r2SCAN + spin-orbit coupling gives YGe3 (Cmcm) (r2SCAN structure, axes c < a < b) a G/A (ballistic) across (111) of 0.519 ×10¹⁵ S/m².
HSE06 predicts that kotulskite (palladium monotelluride) (r2SCAN structure) has a G/A (ballistic) across (0001) of 0.891 ×10¹⁵ S/m², a G/A (ballistic) across (10-10) of 0.590 ×10¹⁵ S/m², a G/A (ballistic) across (11-20) of 0.615 ×10¹⁵ S/m² and a G/A (ballistic) across (10-11) of 0.664 ×10¹⁵ S/m².
HSE06 gives PdAl (P213) (r2SCAN structure) a G/A (ballistic) across (001) of 0.415 ×10¹⁵ S/m², a G/A (ballistic) across (110) of 0.402 ×10¹⁵ S/m² and a G/A (ballistic) across (111) of 0.417 ×10¹⁵ S/m².
HSE06 gives LaB6 (Pm-3m) (r2SCAN structure) a G/A (ballistic) across (001) of 0.513 ×10¹⁵ S/m², a G/A (ballistic) across (110) of 0.483 ×10¹⁵ S/m² and a G/A (ballistic) across (111) of 0.485 ×10¹⁵ S/m².